DFT results

HISS run on self-trapped holes (a peroxide at charge +2) in amorphous InGaZnO4 of low density (5.24 g/cm³), on atoms within a few Å of an O site at the top of the valence band, originally bonded to Ga at 1.88 Å, Zn at 1.90 Å, In at 2.06 Å (remark: a learned potential made the glass; not checked against measurements, and a related check on crystals missed; one site in one model) finished: (0/+2) level's depth below the conduction band minimum = 1.99 eV, (0/+2) level relative to the valence band maximum = 1.23 eV